Simulation summary

At the ωB97M-V/SMD//B3LYP-D4 level, the second intermediate in the aqueous cleavage of the Si-O bond of Si-OH at a corner of the cage Si4O6, whose other corners bear H (a cluster model of SiO2) by F⁻ (3 further explicit waters, etchant at 1 mol/L, associative path; at this point: adduct) shows a Wiberg bond order between the central Si and the leaving O of 0.58, an IAO charge on the central Si atom of 1.84 e, an IAO atomic charge on the departing O atom of -0.89 e and a Wiberg bond order (WBO) of the new silicon–fluorine bond of 0.50.
According to r2SCAN, a Zn atom (neighbours O at 1.89, 1.91 and 1.92 Å; H at 1.83 Å; nearest metal Zn at 2.69 Å; 1.83 Å from the defect) at interstitial H (charge 0; as H on metal; nearest metals Zn at 1.8 Å, Zn at 1.8 Å, Zn at 2.6 Å, Zn at 2.7 Å and Zn at 3.1 Å) in amorphous Ga-Zn-O with Ga:Zn = 1:5 (remark: a learned potential made the glass; the structure isn't a minimum in HSE06; this form is never the stable one in HSE06) has a s-like net spin within the atom's PAW radius of -0.007 electrons, a p-projected spin density integrated over the atomic PAW sphere of 0.009 electrons and a d spin density integrated over the atom's PAW sphere of 0.040 electrons.
At the HSE06 level, an interstitial Fe atom in α-aluminum(III) oxide (R3̄c) (charge +3, spin 1/2, about Ci symmetry, nucleus: Al with 6 O at 1.80 to 1.97 Å and 1 Fe at 2.27 Å, 2.27 Å from the atom with the most spin, mean of 2 alike) (remark: the isotropic part lacks core polarization) shows a principal ²⁷Al hyperfine coupling of smallest magnitude of -0.25 MHz, a ²⁷Al principal hyperfine constant A_ii (middle in magnitude) of -4.44 MHz and an aluminum-27 A-tensor principal value with the largest magnitude of -4.53 MHz.
At the ωB97M-V/C-PCM//B3LYP-D4 level, the formation of GeF₃Cl and Ge(OH)₄ from HCl and Ge(OH)₃(OGeF₃) in aqueous solution (undissociated molecules at 1 mol/L in pure water, no explicit solvent) (remark: checked against only a few measurements) shows a reaction free energy at 25 °C of -17.4 kJ/mol.
According to r2SCAN+rVV10, the reaction H* + H* → H2(g) (recombinative desorption) at two bonded surface atoms (Ga-H and As-H) on otherwise clean GaAs(111)A-2×2 (1.66 nm² cell) has a Bader charge on the reacting Ga atom in the transition state of 0.77 e and a Bader charge on the reacting As atom in the transition state of -0.48 e.
At the transition-state theory on ωB97M-V//r2SCAN+rVV10 level, the reaction C4H7O2* + H* → C3H8 + CO2* at a full inhibitor layer of butanoic acid (bound by nPrCOOH + OH* → C4H7O2* + H2O; 5.0 per nm²) on amorphous HfO₂ surface bearing 6.7 OH groups per nm² (1.19 nm² cell) (remark: r2SCAN+rVV10 missed its lab check on layers' densities and losses; one patch of a glass that a learned potential made; with estimated vibrations) shows a log10 of the forward rate constant in s⁻¹ at 250 °C of -18.3.
According to LAK on r2SCAN geometries, an O atom (bonded to 1 Ga and 2 Zn; to 1 In, 1 Ga and 2 Zn without the defect; 2.64 Å from the defect) at interstitial H (charge -1; as a hydroxyl; nearest metals In at 2.5 Å, Zn at 2.6 Å, Ga at 2.6 Å, In at 2.6 Å and In at 3.0 Å) in In-Ga-Zn oxide (amorphous, 2:1:1 metal atomic ratio) (remark: such values missed their lab check; a learned potential made the glass; it may ionize in a larger cell; metals trap two of the electrons, and in HSE06 such forms are almost never as stable as charge +1; includes a lasting rearrangement of the glass) has a ¹⁷O QCC (C_Q) of 4.62 MHz.
According to r2SCAN + SOC + Boltzmann transport with a constant relaxation time, Sc₄Rh₇Ge₆ (Im3̄m) (r2SCAN structure) (remark: the same calculation in r2SCAN missed its lab check on Hall coefficients for a constant mean free path) has an ordinary Hall coefficient R_0 in the weak-field limit at 295 K (negative for electron-like carriers) of 0.692 ×10⁻¹⁰ m³/C.
According to rev-vdW-DF2, the band of the symmetric N-H stretch of weakly hydrogen-bonded NH2 bonded to Si (the lower in wavenumber of 2 such; 4 modes per cell) on α-cristobalite SiO2(101) with 4.9 NH2 per nm² (1.6 nm² cell) (remark: not checked against measurements; one of several forms of this termination) has an infrared intensity I_⊥ (per cell, field perpendicular to the surface plane) of 16 km/mol.
According to r2SCAN+rVV10, Zr(NMe2)4 adsorbed on bare Ni(111) (coverage 1.20 per nm², intact) has a surface deformation energy of 0.76 eV, an adsorbate preparation energy of 1.93 eV, an E_int between the deformed adsorbate and surface of -5.68 eV and a nonlocal correlation contribution to the adsorption energy (dispersion) of -1.38 eV.
At the PW6B95-D3(BJ)//ωB97X-D3(BJ) level, the reactant complex of the gas-phase silylation ScBr3 + SiH2Cl2 → Sc(SiHCl2)Br2 + HBr (singlet) (remark: not checked against measurements) shows an enthalpy minus the summed enthalpies of the isolated reactants, all at 298 K of -69.5 kJ/mol.
According to r2SCAN+rVV10, a 4-layer stack of InSe in AbbA BccB CaaC AbbA stacking (sites lettered from the bottom, anions in capitals) (remark: not checked against measurements) has an E_VBM − E_vac (top-side vacuum, k at 0.11 of Γ→K) of -5.720 eV, a layer 1 contribution to the VBM (layers counted from the bottom) of 15 %, a layer 2 contribution to the VBM (layers counted from the bottom) of 35 %, a layer 3 contribution to the VBM (layers counted from the bottom) of 35 %, a layer 4 contribution to the VBM (layers counted from the bottom) of 15 % and a Γ-point CB edge position vs. top vacuum level of -4.548 eV.
According to transition-state theory on HSE06-D3(BJ)//r2SCAN+rVV10, the reaction N-H* + Ru(tmm)(CO)3 → N-Ru(CO)3(tmm·H)* (Ru(tmm)(CO)3 = tricarbonyl(trimethylenemethane)ruthenium) at a full inhibitor layer of benzotriazole (bound by benzotriazole + NH2* → C6H4N3* + NH3; 3.4 per nm²) on NH₂/NH-terminated amorphous Si₃N₄ (4.3 NH₂/nm², 4.3 NH/nm²) (1.16 nm² cell, gas at 10 Pa) (remark: not checked against measurements; a higher saddle may lie on the way; from a constrained structure, not a true saddle; its edge-sharing tetrahedra may be unusually reactive; one patch of a glass that a learned potential made; the product can fall back, so it assumes a further step that takes 1 s; the slab has a lower form; the true top may be higher; with estimated vibrations) has a log₁₀ of the net reaction rate per surface site (s⁻¹) at 150 °C, side reactions ignored of -36.9, a log₁₀ of the net reaction rate per surface site (s⁻¹) at 250 °C, side reactions ignored of -32.4 and a log₁₀ of the net reaction rate per surface site (s⁻¹) at 350 °C, side reactions ignored of -29.4.
At the ωB97M-V/SMD//B3LYP-D4 level, F⁻ attack on Ge(OH)₃-Cl in water with cleavage of the Ge–Cl bond (3 further explicit waters, etchant at 1 mol/L, associative path) (remark: this method missed its lab check) shows a gas-phase electronic energy term in the Gibbs free energy barrier ΔG‡ at 25 °C of -142.6 kJ/mol, a ΔΔG‡_solv (continuum model, 25 °C) of 88.7 kJ/mol, a zero-point correction to the Gibbs free energy barrier at 25 °C of 14.9 kJ/mol, a thermal enthalpy term in the activation free energy at 25 °C of -5.7 kJ/mol and a ΔG‡ − ΔH‡ at 25 °C (entropic term, −TΔS‡) of 66.3 kJ/mol.
According to rev-vdW-DF2, the dissociation of adsorbed CHCHCHCCH into adsorbed CHCHCH and CHC on the Si-terminated TaSi₂(101̄2) surface (remark: not checked against measurements) has a reaction energy at infinite separation of the adsorbed species of -0.77 eV.
At the r2SCAN+rVV10 level, B1 MgO with 8 substitutional Be on the Mg sublattice per 16-formula-unit supercell (lowest arrangement found, stress-free) (remark: not checked against measurements; the rock-salt cell is probably only metastable; the rock-salt cell is far from its ideal form) shows an energy ΔE relative to a phase-separated mixture of 0.5 MgO (B1) and 0.5 BeO (B4) of 419.3 meV per formula unit.
According to ωB97X-D3(BJ), the gas-phase reaction Mo(MeCp)(CO)2(NO) + Si(NH2)4 → Mo(NH2)(CO)2(NO) + Si(NH2)3(cyclo[C(CH3)CHCHCHCH]) (second reactant: a molecular model of an amino group; surface modeled: silicon nitride) (remark: another of the model's groups binds in the highest saddle, which may lie too low) has a molar entropy of the transition structure for elementary step 2 of 2 on the singlet PES relative to the separated reactants (298 K, 1 bar) of -206.3 J/(mol K) and a zero-point vibrational energy (ZPVE) of the transition state relative to the separated reactants for singlet step 2 of 2 of 5.1 kJ/mol.
According to CCSD(T)//ωB97X-D3(BJ), the gas-phase dissociative electron attachment e⁻ + AlH3(PMe3) → AlH2(PMe3)⁻ + H (remark: not checked against measurements) has a thermochemical threshold E_th(0 K) of 3.02 eV.
According to r2SCAN+rVV10, Re (single atom) / free-standing pristine 1L 1H-WS₂ (remark: not checked against measurements; assumes that the spin changes freely; a lower state that displaces an atom of the sheet isn't counted) has a barrier to cross the sheet from its most stable binding site of 2.33 eV.
At the LDA on r2SCAN+rVV10 geometries level, a shorted SrMoO₃(001)/BaTiO₃(001)/SrMoO₃(001) MFM stack (tetragonal P4mm ferroelectric, SrO electrode termination) (17 cation planes thick, ending in TiO2, cubic perovskite SrMoO3 strained to fit the film, abrupt single-domain model) (remark: the same calculation in HSE06 missed its lab check; carriers spilled into the film in r2SCAN+rVV10, so barriers and fields reflect a pinned band edge, not the interface) shows a Φ_n (P pointing away from the interface) of 0.09 eV, a Φ_n (P pointing toward the interface) of -0.31 eV, a Schottky barrier for holes Φ_Bp (P away from the contact) of 1.67 eV and a p-type Schottky barrier with polarisation pointing towards the interface of 2.07 eV.
According to ωB97M-V with measured sublimation enthalpies and rev-vdW-DF2's formation energy of the solid, the reaction Ta((CH3)3CN)(N(CH3)2)3(g) + 3/2 [Al(N(CH3)2)3]2(g) → Al3Ta(s) + CH3C(CH2)CH3(g) + 13/2 HN(CH3)2(g) + 9/2 CH3NCH2(g) + 2 HCN(g) + 3/2 H2(g) (remark: this method missed its lab check) has a ΔH(298 K) of reaction of 14.46 eV.
At the ωB97M-V//ωB97X-D3(BJ) level, the gas-phase dissociation Zr(OMe)⁻ → Zr⁻ + OCH3 (remark: not checked against measurements; an atom's spin-orbit lowering may be too small) shows a fragmentation energy at 0 K of 4.77 eV.
According to PBEsol, polar orthorhombic (Pca21) HfO2 with La on 6.25% of the cation sites, Sc on 6.25% of the cation sites and compensating vacancies on 3.12% of the O sites (stress-free, one quasi-random Hf28La2Sc2O62 cell, single domain, axis 1 the long one and 3 along the polarization as counted from fluorite) (remark: not checked against measurements) has a stiffness coefficient C11 of 341 GPa, a stiffness coefficient C22 of 346 GPa, a stiffness coefficient C33 of 354 GPa, a stiffness coefficient C23 of 116 GPa, a stiffness coefficient C13 of 107 GPa and a stiffness coefficient C12 of 133 GPa.
At the scalar-relativistic LDA level, an isolated pair of neutral Os and Pt atoms (lowest electronic state found, relative to the separate atoms) (remark: not checked against measurements; lacks spin-orbit coupling, which matters here) shows an interaction energy ΔE_int at 1.8 Å of -0.142 eV, an interaction energy ΔE_int at 2 Å of -4.291 eV and an interaction energy ΔE_int at 2.2 Å of -5.285 eV.
According to HISS, the (Ge)(O)(Si)Si• center plus S near the interface between HfO₂/SiO₂ and Si₀.₇₅Ge₀.₂₅(001) epitaxially strained to Si (0.6 Å into the Si0.75Ge0.25 from interface 1, the upper (001) face of Si0.75Ge0.25 against SiO2) (remark: one site in one model; a metastable level in HSE06; a lower structure may be missing; the same calculation in HSE06 missed its lab check) has a defect transition level (0/-1) above E_V of Si₀.₇₅Ge₀.₂₅ of 0.39 eV.
At the HSE06 level, H_ad–Fe_W complex, free-standing 2H-phase WSe₂ single layer (remark: the same atoms are lower as another defect; such sites, shapes and spins missed their lab check) shows a shortest Fe–Se bond length, charge state +1 of 2.37 Å, a Bader charge on Fe (q = +1) of 0.74 e, a shortest H–Se bond length, charge state +1 of 1.48 Å, a vertical distance of H above the outermost atomic plane, charge +1 of 1.18 Å, a Bader charge on H (q = +1) of -0.08 e and a shortest Fe–Se bond length, charge state 0 of 2.46 Å.
At the r2SCAN level, Pb at the Σ9 (221)[1-10] symmetric tilt grain boundary in fcc Au (substituting on the most open Au site, one solute atom per 0.77 nm²) (remark: this method missed its lab check) shows a segregation energy from substitutional solution in bulk gold (negative when the solute is bound) of -0.53 eV.
At the r2SCAN level, ZrGa₂ (Cmmm) (r2SCAN structure, axes a < c < b) shows a product of bulk resistivity and electron mean free path for current along a, with constant mean free path of 14.4 ×10⁻¹⁶ Ω m², a b-axis ρ₀λ figure of merit in the constant-mean-free-path approximation of 17.6 ×10⁻¹⁶ Ω m², a product of bulk resistivity and electron mean free path for current along c, with constant mean free path of 26.5 ×10⁻¹⁶ Ω m² and a resistivity times electron mean free path (same λ for all states, from the directional mean of the conductivity) of 18.3 ×10⁻¹⁶ Ω m².
According to r2SCAN, a Zn atom (bonded to 4 O; 3.48 Å from the defect) at interstitial H (charge -1; as H on metal; nearest metals Ga at 1.6 Å, Zn at 2.4 Å, Ga at 3.0 Å, Ga at 3.2 Å and Zn at 3.3 Å) in amorphous Ga-Zn-O with Ga:Zn = 1:1 (remark: not checked against measurements; a learned potential made the glass; usually not the lowest form at this charge; without the cell's charged background, about 0.2 eV higher per unit of positive charge; with the core hole its sign may differ) has an initial-state chemical shift of the Zn 1s binding energy from its mean in the defect-free film of -0.30 eV and a change in the atom's initial-state Zn 1s binding energy on introducing the defect of 0.04 eV.
According to scalar-relativistic Hartree-Fock, an isolated pair of neutral I and Cs atoms (lowest electronic state found, relative to the separate atoms) (remark: not checked against measurements) has an interaction energy ΔE_int at 0.8 Å of 833.9 eV, an interaction energy ΔE_int at 0.9 Å of 542.7 eV, an interaction energy ΔE_int at 1 Å of 359.9 eV, an interaction energy ΔE_int at 1.1 Å of 246.0 eV, an interaction energy ΔE_int at 1.2 Å of 173.1 eV and an interaction energy ΔE_int at 1.3 Å of 124.4 eV.
At the RPBE//r2SCAN+rVV10 level, the reaction O-GaMe2* + H2O → O-GaMe(OH)* + CH4 (co-reactant's ligand exchange; following O-H* + GaMe3 → O-GaMe2* + CH4; the grafted Ga is bonded to one O and one OH of the surface) on hydroxylated rutile SnO₂(110) with 4.7 terminal and 4.7 bridging OH groups per nm² (1.29 nm² cell) (remark: not checked against measurements; sensitive to the slab's thickness) shows a pre-reaction adsorption energy, negative when bound of -0.33 eV, an energy of reaction between isolated reactants and isolated products of -1.25 eV, a product-complex energy relative to the separated reactants (products adsorbed, not yet desorbed) of -1.15 eV and a desorption energy of the gaseous product of -0.10 eV.
According to ωB97X-D3(BJ), gaseous InH(NEtMe) (name: (ethylmethylamido)hydridoindium) has a distance from central In to ligand H of 1.764 Å, a r(In-N) of 2.035 Å and a H-In-N bond angle of 112 deg.